First-principles data

Formula; Symmetry; Method; Isochoric specific heat at 298 K [J/(g K)]
KNdW2O8 (potassium neodymium tungstate); C2/m; r2SCAN meta-GGA; 0.334
CaRhF6; P312; r2SCAN meta-GGA; 0.651
MgNiF6; R-3; r2SCAN+U; 0.786
YCl3 (yttrium chloride); C2/m; r2SCAN+rVV10; 0.479
Pr2O2Te; I4/mmm; r2SCAN meta-GGA; 0.247
ScNb3(PO4)6; R3; r2SCAN meta-GGA; 0.609
MgBeS2 (magnesium beryllium sulfide); Cm; r2SCAN meta-GGA; 0.833
Nd3GaO6 (neodymium gallium oxide); Cmc21; r2SCAN meta-GGA; 0.338